Simulation summary

crystal, space group, functional, result, experiment
rhombohedral CrMgO3, R-3, MACE-MPA-0 (machine-learned potential), modulus of rigidity (Hill average) 61.48 GPa; E_Hill 163.5 GPa; C11 266.8 GPa; C12 143.9 GPa; C13 95.19 GPa; C33 249.2 GPa, -
hexagonal Pd2RhSn3Y3, P-62m, PET-OMat-S (machine-learned potential), modulus of rigidity (Hill average) 36.21 GPa; E_Hill 96.45 GPa; C11 157.2 GPa; C12 55.53 GPa; C13 87.90 GPa; C33 97.49 GPa, -
monoclinic Cu2HfS3, P21/m, PET-MAD-S 1.6 (machine-learned potential), modulus of rigidity (Hill average) 27.28 GPa; E_Hill 70.26 GPa; VRH Poisson's ratio 0.288; longitudinal acoustic velocity (polycrystalline average) 3.959 km/s; polycrystalline transverse sound velocity 2.162 km/s; elastic Debye temperature θ_D 268.8 K, -
CaPtSiGe2, I4mm, PET-MAD-S 1.6 (machine-learned potential), modulus of rigidity (Hill average) 28.83 GPa; E_Hill 77.92 GPa; C11 113.6 GPa; C12 74.24 GPa; C13 69.40 GPa; C33 134.9 GPa, -
trigonal AlInPSb, P3m1, PET-OMat-S (machine-learned potential), modulus of rigidity (Hill average) 21.25 GPa; E_Hill 55.63 GPa; C11 71.74 GPa; C12 32.16 GPa; C13 32.85 GPa; C33 102.7 GPa, -
cubic BFe2Rh6, Fm-3m, PET-OMat-S (machine-learned potential), modulus of rigidity (Hill average) 79.38 GPa; E_Hill 214.9 GPa; C11 341.7 GPa; C12 196.5 GPa; C44 84.24 GPa; VRH Poisson's ratio 0.354, -
rhombohedral BiPSc2, R3m, PET-OMAD-S (machine-learned potential), modulus of rigidity (Hill average) 33.34 GPa; E_Hill 87.57 GPa; C11 107.6 GPa; C12 56.95 GPa; C13 61.34 GPa; C33 134.8 GPa, -
PdGaF6, P-1, PET-MAD-S 1.6 (machine-learned potential), modulus of rigidity (Hill average) 32.69 GPa; E_Hill 77.98 GPa; VRH Poisson's ratio 0.193; longitudinal acoustic velocity (polycrystalline average) 4.156 km/s; polycrystalline transverse sound velocity 2.564 km/s; elastic Debye temperature θ_D 366.7 K, -
hexagonal Al3PtSi2Y3, P-62m, PET-OMAD-S (machine-learned potential), modulus of rigidity (Hill average) 62.60 GPa; E_Hill 154.4 GPa; C11 157.7 GPa; C12 60.72 GPa; C13 60.85 GPa; C33 191.7 GPa, -
tetragonal Nb3Ti, P4/mmm, MACE-MPA-0 (machine-learned potential), modulus of rigidity (Hill average) 8.86 GPa; E_Hill 26.02 GPa; C11 153.7 GPa; C12 147.1 GPa; C13 111.9 GPa; C33 159.6 GPa, "Ti0.25Nb0.75 (alloy, Im-3m): Young's modulus = 104 GPa (298 K, dynamic impact)"
tetragonal Cu2I4Mg, I-42m, PBEsol+D3(BJ), modulus of rigidity (Hill average) 10.76 GPa; E_Hill 28.88 GPa; C11 42.36 GPa; C12 29.38 GPa; C13 25.63 GPa; C33 32.73 GPa, -
Mo3PtSeS3Te4, R3m, PET-MAD-S 1.6 (machine-learned potential), modulus of rigidity (Hill average) 31.35 GPa; E_Hill 80.86 GPa; C11 106.0 GPa; C12 40.51 GPa; C13 41.29 GPa; C33 119.3 GPa, -
trigonal C6N6NaPtRb, P312, SevenNet-l3i5+D3(BJ) (machine-learned potential), modulus of rigidity (Hill average) 6.04 GPa; E_Hill 16.21 GPa; maximum zone-centre vibrational frequency of the computational cell 2254 1/cm; mixing energy relative to Na2PtC6N6 and Rb2PtC6N6 in the P-31m structure 10.61 meV per atom; VRH Poisson's ratio 0.342; longitudinal acoustic velocity (polycrystalline average) 3.135 km/s, -
tetragonal Mo4Ta3, I4/mmm, PET-MAD-S 1.6 (machine-learned potential), modulus of rigidity (Hill average) 87.24 GPa; E_Hill 226.4 GPa; C11 327.7 GPa; C12 115.5 GPa; C13 118.0 GPa; C33 319.1 GPa, -
trigonal Ag2Co5Cu, P3m1, MACE-MPA-0 (machine-learned potential), modulus of rigidity (Hill average) 53.50 GPa; E_Hill 142.5 GPa; C11 252.4 GPa; C12 132.2 GPa; C13 72.31 GPa; C33 226.1 GPa, -
rhombohedral CoSiV, R-3m, SevenNet-0 (machine-learned potential), modulus of rigidity (Hill average) 41.38 GPa; E_Hill 116.0 GPa; C11 230.3 GPa; C12 177.9 GPa; C13 173.1 GPa; C33 249.1 GPa, -